Aluminum replacing lanthanum neighboring germanium replacing lanthanum in A-type La2O3 (in the q = -3 charge state) was studied in r²SCAN (remark: such values missed their lab check, which had only other elements), where its initial-state La 3d core-level shift ΔE_B with respect to the perfect crystal for the atom at 4.9 Å from the defect centre equals -0.49 eV and its initial-state La 3d core-level shift ΔE_B with respect to the perfect crystal for the atom at 5.0 Å from the defect centre equals -0.27 eV.